Simulation summary

crystal	space group	functional	result
Co1 F4 K1	Cmcm	r2SCAN+U	largest atom-resolved magnetic moment 3.08 μ_B; magnetization 0.00 T; ferromagnetic stabilization energy relative to the lowest competing magnetic order -114 meV per magnetic atom
MgVCo2	Fm-3m	r2SCAN meta-GGA	net magnetization 0.00 μB per atom